{"compound": "KNaTi2O5", "space_group": "Cm", "method": "DFT (r2SCAN)", "volume [Å³/atom]": 14.8}
{"compound": "Nb3Re3Si2B", "space_group": "P-62m", "method": "DFT (r2SCAN)", "energy of formation [eV/atom]": -0.63}
{"compound": "Sc2In", "space_group": "P6_3/mmc", "method": "DFT (r2SCAN)", "density [g/cm³]": 4.92, "energy above competing phases [meV/atom]": -31, "cohesive energy [eV/atom]": 3.96, "states at Fermi level [per eV per atom]": 0.88}
{"compound": "HfOBr", "space_group": "P4/nmm", "method": "r²SCAN+rVV10", "volume [Å³/atom]": 18.3}